{"compound": "a-InGaZnO4 obtained at a quenching rate of 270 K ps⁻¹", "system": "mean spectrum of 8 random O atoms, sample 7, generated by quenching, no defect introduced, smeared by 1 eV, energy axis anchored to the peak position measured for ZnO", "method": "r²SCAN with a full core hole", "remark": "such values missed their lab check; a learned potential made the glass", "X-ray absorption onset E_onset at the O K edge (0.25 Mb criterion) [eV]": 532.06, "center of mass of the O K-edge XAS spectrum between 528 and 548 eV [eV]": 538.65, "photon energy at the only peak of the oxygen K-edge X-ray absorption spectrum [eV]": 534.8}
{"compound": "amorphous In-Ga-O with In:Ga = 2:1", "system": "O atom (neighbours Ga at 1.94 Å (which has 5 O), In at 2.13 Å (6 O), In at 2.23 Å (6 O), In at 2.27 Å (6 O)), sample 3, generated by quenching, no defect introduced, smeared by 1 eV, energy axis anchored to the peak position measured for ZnO", "method": "LAK with a full core hole on r²SCAN geometries", "remark": "such values missed their lab check; a learned potential made the glass", "X-ray absorption onset E_onset at the O K edge (0.25 Mb criterion) [eV]": 532.07, "center of mass of the O K-edge XAS spectrum between 528 and 548 eV [eV]": 538.40, "energy position of peak 1 of 2 in the O K-edge X-ray absorption near-edge structure [eV]": 534.0, "photon energy of O K-edge absorption peak 2 of 2 [eV]": 539.8}